Computed values

[r2SCAN+rVV10] clean GaAs(110) under +3.0% biaxial strain, neutral Sb atom on As's site, periodic surface cell, 1.44 nm²: mean length of the Sb atom's bonds to the host (in the top atomic layer) = 2.64 Å, mean length of the Sb atom's bonds to the host (in the second atomic layer) = 2.63 Å, mean length of the Sb atom's bonds to the host (in the third atomic layer) = 2.63 Å, mean length of the Sb atom's bonds to the host (in the fourth atomic layer) = 2.62 Å, mean length of the Sb atom's bonds to the host (in the sixth atomic layer) = 2.62 Å